compound & space group & case & lab value & theory & remark & result \\
\hline
MgO$_6$Sc$_2$Si & R-3, rhombohedral & - & - & DFT-LDA & - & volume 9.5 Å³/atom \\
Cu$_2$GeS$_4$Sr & I-42m, tetragonal & - & Cu2GeS4Sr (trigonal): band gap = 2.8 eV & WC & - & calculated band gap 1.07 eV \\
Ce$_2$GePd & P2$_1$/m, monoclinic & - & - & GGA-PBEsol & - & density of states within about 0.2 eV of the Fermi level 2.888 states/eV per atom; spin polarisation near the Fermi level 53.50 %; largest spin moment on one atom 0.633 μB \\
Ag$_4$Au$_3$Cu$_2$Sn$_3$ & P3m1, trigonal & - & - & r²SCAN & - & calculated band gap 0.00 eV \\
Pt3S2Se2Te2 & P3m1 & +1.5% uniaxial strain along [11-20] & - & r²SCAN+rVV10 & - & volume 21.5 Å³/atom \\
Sc5Ge3 & P63/mcm & +0.8% uniaxial strain along [1-100] & - & r²SCAN+rVV10 & - & volume 20.0 Å³/atom \\
Al$_3$CuNi$_2$ & P3m1, trigonal & - & - & EAM (force field) & doubtful: it relaxed to a cell whose proportions differ from the given one's by over 8% & bulk modulus 76 GPa \\
Bi$_2$La$_2$NiPd & P-6m2, hexagonal & - & - & r²SCAN & - & density of states within about 0.2 eV of the Fermi level 0.498 states/eV per atom \\
CaFeSi$_2$ & Cmcm, orthorhombic & - & - & MACE-MPA-0 (machine-learned potential) & - & volume 17.3 Å³/atom \\
Cr$_3$Hf$_2$N$_6$Zr & P-62m, hexagonal & - & - & GGA-PBEsol & doubtful: the average over energy may be far from the value at the Fermi level itself, and can even change the other way & density of states within about 0.4 eV of the Fermi level 0.589 states/eV per atom \\
BaTlO3 & Pm-3m & - & - & MACE-MPA-0 (machine-learned potential) & - & volume 16.7 Å³/atom \\
BiC$_2$Pb$_3$Y$_8$ & Amm2, orthorhombic & biaxially strained by +1.6% in the (001) plane & - & HSE & - & density of states within about 0.4 eV of the Fermi level 0.377 states/eV per atom \\